{"formula": "ScPdSi", "sg": "Pnma", "case": "r2SCAN structure, axes b < a < c", "xc": "LAK + Boltzmann transport with a constant mean free path", "remark": "the same calculation in r2SCAN missed its lab check; so anisotropic that a polycrystal's value can lie far from the mean", "apparent carrier density from the size of the mean Hall coefficient at 295 K [×10²² cm⁻³]": 2.78, "Hall mobility at 295 K per nm of mean free path [cm²/(V s)]": 1.26}
{"formula": "Ta", "sg": "Im3̄m, no. 229", "case": "r2SCAN structure", "xc": "r²SCAN + Boltzmann transport with a constant mean free path", "remark": "this method missed its lab check", "apparent carrier density from the size of the mean Hall coefficient at 295 K [×10²² cm⁻³]": 6.65, "Hall mobility at 295 K per nm of mean free path [cm²/(V s)]": 2.17}
{"formula": "SrNi₅P₃", "sg": "Cmcm, no. 63", "case": "r2SCAN structure, axes a < c < b", "xc": "LAK + Boltzmann transport with a constant mean free path", "remark": "the same calculation in r2SCAN missed its lab check", "apparent carrier density from the size of the mean Hall coefficient at 295 K [×10²² cm⁻³]": 4.57, "Hall mobility at 295 K per nm of mean free path [cm²/(V s)]": 0.642}
{"formula": "Pd₅TlSe", "sg": "P4/mmm, no. 123", "case": "r2SCAN structure", "xc": "r²SCAN with spin–orbit coupling + Boltzmann transport with a constant mean free path", "remark": "the same calculation in r2SCAN missed its lab check", "apparent carrier density from the size of the mean Hall coefficient at 295 K [×10²² cm⁻³]": 1.60, "Hall mobility at 295 K per nm of mean free path [cm²/(V s)]": 2.01}
{"formula": "ScZn₂", "sg": "P6₃/mmc, no. 194", "case": "r2SCAN structure", "xc": "PBEsol + Boltzmann transport with a constant mean free path", "remark": "the same calculation in r2SCAN missed its lab check", "apparent carrier density from the size of the mean Hall coefficient at 295 K [×10²² cm⁻³]": 6.16, "Hall mobility at 295 K per nm of mean free path [cm²/(V s)]": 0.801}
{"formula": "beta-Tl", "case": "r2SCAN structure", "xc": "PBEsol + Boltzmann transport with a constant mean free path", "remark": "the same calculation in r2SCAN missed its lab check; the lattice has imaginary phonons at 295 K in one or more functionals", "apparent carrier density from the size of the mean Hall coefficient at 295 K [×10²² cm⁻³]": 14.1, "Hall mobility at 295 K per nm of mean free path [cm²/(V s)]": 0.460}
{"formula": "Zr₃Te", "sg": "I4̄, no. 82", "case": "r2SCAN structure", "xc": "PBEsol + Boltzmann transport with a constant mean free path", "remark": "the same calculation in r2SCAN missed its lab check", "apparent carrier density from the size of the mean Hall coefficient at 295 K [×10²² cm⁻³]": 2.36, "Hall mobility at 295 K per nm of mean free path [cm²/(V s)]": 0.644}
{"formula": "Ti₂Ga₃", "sg": "P4/m, no. 83", "case": "r2SCAN structure", "xc": "HSE06 + Boltzmann transport with a constant mean free path", "remark": "the same calculation in r2SCAN missed its lab check; the mean Hall coefficient's sign depends on the scattering that is assumed", "apparent carrier density from the size of the mean Hall coefficient at 295 K [×10²² cm⁻³]": 4.86, "Hall mobility at 295 K per nm of mean free path [cm²/(V s)]": 0.825}
{"formula": "fluorite-type CoSi₂", "case": "r2SCAN structure", "xc": "HSE06 + Boltzmann transport with a constant mean free path", "remark": "the same calculation in r2SCAN missed its lab check", "apparent carrier density from the size of the mean Hall coefficient at 295 K [×10²² cm⁻³]": 2.81, "Hall mobility at 295 K per nm of mean free path [cm²/(V s)]": 2.39}
{"formula": "CuCo₂S₄", "sg": "Fd3̄m, no. 227", "case": "r2SCAN structure", "xc": "r²SCAN + Boltzmann transport with a constant mean free path", "remark": "this method missed its lab check", "apparent carrier density from the size of the mean Hall coefficient at 295 K [×10²² cm⁻³]": 1.27, "Hall mobility at 295 K per nm of mean free path [cm²/(V s)]": 2.43}
{"formula": "LuNi2B2C", "sg": "I4/mmm", "case": "r2SCAN structure", "xc": "LAK + Boltzmann transport with a constant mean free path", "remark": "the same calculation in r2SCAN missed its lab check", "apparent carrier density from the size of the mean Hall coefficient at 295 K [×10²² cm⁻³]": 2.56, "Hall mobility at 295 K per nm of mean free path [cm²/(V s)]": 2.50}
{"formula": "CsCl-type LaZn", "sg": "Pm3̄m, no. 221", "case": "r2SCAN structure", "xc": "LAK + Boltzmann transport with a constant mean free path", "remark": "the same calculation in r2SCAN missed its lab check; the lattice has imaginary phonons at 295 K in one or more functionals", "apparent carrier density from the size of the mean Hall coefficient at 295 K [×10²² cm⁻³]": 6.04, "Hall mobility at 295 K per nm of mean free path [cm²/(V s)]": 0.830}
{"formula": "Hf2Pd2In", "sg": "P4/mbm", "case": "r2SCAN structure", "xc": "r²SCAN + Boltzmann transport with a constant mean free path", "remark": "this method missed its lab check; so anisotropic that a polycrystal's value can lie far from the mean", "apparent carrier density from the size of the mean Hall coefficient at 295 K [×10²² cm⁻³]": 3.04, "Hall mobility at 295 K per nm of mean free path [cm²/(V s)]": 1.25}
{"formula": "CaAuIn₂", "sg": "Cmcm, no. 63", "case": "r2SCAN structure, axes a < c < b", "xc": "r²SCAN with spin–orbit coupling + Boltzmann transport with a constant mean free path", "remark": "the same calculation in r2SCAN missed its lab check", "apparent carrier density from the size of the mean Hall coefficient at 295 K [×10²² cm⁻³]": 8.42, "Hall mobility at 295 K per nm of mean free path [cm²/(V s)]": 0.352}
{"formula": "Pd3Te2", "sg": "Cmcm", "case": "r2SCAN structure, axes a < c < b", "xc": "HSE06 + Boltzmann transport with a constant mean free path", "remark": "the same calculation in r2SCAN missed its lab check; so anisotropic that a polycrystal's value can lie far from the mean", "apparent carrier density from the size of the mean Hall coefficient at 295 K [×10²² cm⁻³]": 4.17, "Hall mobility at 295 K per nm of mean free path [cm²/(V s)]": 1.13}
{"formula": "NaSn5", "sg": "P-421m", "case": "r2SCAN structure", "xc": "LAK + Boltzmann transport with a constant mean free path", "remark": "the same calculation in r2SCAN missed its lab check; so anisotropic that a polycrystal's value can lie far from the mean; numerically unsure, as it hardly conducts in one direction", "apparent carrier density from the size of the mean Hall coefficient at 295 K [×10²² cm⁻³]": 0.290}